Computed values

- a free-standing (10-10) film of 6 cation layers cut from wurtzite (P63mc) GaN, 2×1 cell, with 3 H2O taken up on each face per 33 Å² cell: r2SCAN+rVV10 (remark: not checked against measurements) mean Bader charge of O bound to 3 cations (at the surface) -1.31 e, mean bond length of OH bound to 1 cation (at the surface) 1.81 Å, mean Bader charge of OH bound to 1 cation (at the surface) -0.66 e
- unsupported (110) nanosheet comprising 8 cationic layers of m-ZrO2 (P21/c), with 3 adsorbed NH3 per face in a 39 Å² surface unit cell: r2SCAN+rVV10 (remark: not checked against measurements) mean Bader charge of O bound to 3 cations (at the surface) -1.32 e, mean bond length of OH bound to 1 cation (at the surface) 2.06 Å, mean Bader charge of OH bound to 1 cation (at the surface) -0.72 e
- free-standing rutile (P42/mnm) TiO2(110) slab with 4 cation layers, 2×1 slab, coverage of 4 HF per 38 Å² on each face: r2SCAN+rVV10 (remark: not checked against measurements) mean Bader charge of O bound to 3 cations (at the surface) -1.18 e, mean bond length of OH bound to 2 cations (at the surface) 1.95 Å, mean Bader charge of OH bound to 2 cations (at the surface) -0.54 e, mean Bader charge of H2O bound to no cations (at the surface) 0.09 e